First-principles data

At the r2SCAN level, Ni₅Pd₂Pt₂ (space group C2/m) shows a DOS within ~0.2 eV of E_F of 1.125 states/eV per atom, a DOS spin polarization near E_F of -73.70 % and a largest atomic spin magnetic moment of 0.915 μ_B. According to r²SCAN+SOC, the point defect Br_S (next to 2 Sn and 1 Zr) in Sn₃ZrS₄Se₄ (space group C2/m) (substitution level 1/8) (remark: doubtful: it includes the strain energy of another functional's geometry) has a substitution energy of -0.49 eV. At the PBEsol level, the point defect S_As (next to 3 Al and 1 In) in Al₃In₄As₇ (space group Imm2) (substitution level 1/14) shows a substitution energy of 0.01 eV. According to LDA, the (11-20) surface of InSbSe2 (space group R-3m) (10.4 Å film) (remark: doubtful: it includes the strain energy of another functional's geometry) has a γ_surf of 0.52 J/m2. At the SG4 level, the point defect Ag_Cu in CuNb₄Si (space group P4/mcc) (substitution level 1/8) shows a DOS within ~0.4 eV of E_F of 0.871 states/eV per atom. At the r²SCAN+rVV10 level, Mo substituting for Ti (site 2 of 2) in D024 TiPd3 (space group P63/mmc) (1 in 12) shows a DOS within ~0.4 eV of E_F of 0.576 states/eV per atom. At the vdW-DF2 level, SnInY₄C₂(112̄0) surface (space group P6̄m2) (film thickness 5.4 Å) shows a DOS within ~0.2 eV of E_F of 0.521 states/eV per atom. According to PBEsol, TlGdSe₂(112̄0) surface (space group R3̄m) (film thickness 8.3 Å) has an average distance from each atom to its closest neighbor of 2.843 Å, a slab thickness between the outermost nuclei of 6.279 Å and a smallest interatomic separation of 2.720 Å.